Calculated properties

Formula  Space group  Functional  Average net Bader charge per Zr atom [e]  Average net Bader charge per Ti atom [e]  Average net Bader charge per O atom [e]
triclinic Ti<sub>2</sub>ZrO<sub>6</sub>  No. 1  DFT (r2SCAN)  2.70  2.37  -1.24